First-principles data

- GaN, defect pair of a germanium dopant on a gallium site and a lithium dopant on a gallium site, most favourable atomic arrangement for each defect charge: HSE06 hybrid DFT (remark: not checked against measurements) formation energy change ΔE_form at the VBM for defect charge +1 and a -1.5% hydrostatic change in cell volume 39 meV, formation energy change ΔE_form at the VBM for defect charge +1 and a +1.5% hydrostatic change in cell volume -49 meV, E_form(ε_biax = -2%) − E_form(ε_biax = 0), (001) plane, q = +1, E_F = E_V 165 meV, E_form(ε_biax = +2%) − E_form(ε_biax = 0), (001) plane, q = +1, E_F = E_V -100 meV, change in defect formation energy at -1% strain under uniaxial stress along [100] for charge state +1, most favorable orientation, Fermi level at the VBM 42 meV, change in defect formation energy at +1% strain under uniaxial stress along [100] for charge state +1, most favorable orientation, Fermi level at the VBM -17 meV